DFT results

Task: estimate the r²SCAN result for the (310) surface plane of Nb3Co (Pm-3n).
Answer: surface energy per unit area 2.63 J m⁻²

Task: estimate the r²SCAN result for the (001) surface plane of YRu2Si2 (I4/mmm).
Answer: surface energy per unit area 1.63 J m⁻²

Q: What does r²SCAN give for the (111) surface plane of CrMnB3 (Cmcm)?
A: The surface energy per unit area is 2.41 J m⁻².

Task: estimate the r²SCAN result for the (010) surface plane of Al5P3Se3 (Pmm2).
Answer: surface energy per unit area 0.99 J m⁻²

Q: What does r²SCAN give for the (11-28) surface plane of GdCdSn (P6_3/mmc)?
A: The surface energy per unit area is 0.96 J m⁻².

Task: estimate the r²SCAN+rVV10 result for the (10-12) surface plane of CsScW2O8 (P-3m1).
Answer: surface energy per unit area 0.40 J m⁻²

Q: What does r²SCAN+rVV10 give for the (110) surface plane of Ga4SnSb2Se (I-42m)?
A: The surface energy per unit area is 0.65 J m⁻².

Task: estimate the r²SCAN result for the (0001) surface plane of CaIn10O16 (R3m).
Answer: surface energy per unit area 0.83 J m⁻²

Q: What does r²SCAN give for the (101) surface plane of Y3RuGe2 (Pnma)?
A: The surface energy per unit area is 0.98 J m⁻².

Task: estimate the r²SCAN result for the (211) surface of HfZr2Si2 (P4/mbm).
Answer: surface energy per unit area 2.04 J m⁻²

Q: What does r²SCAN+rVV10 give for the (100) surface plane of HfZr2N4 (Pnma)?
A: The surface energy per unit area is 1.99 J m⁻².

Task: estimate the r²SCAN+rVV10 result for the (100) surface plane of ZrSnO4 (Cmmm).
Answer: surface energy per unit area 1.36 J m⁻²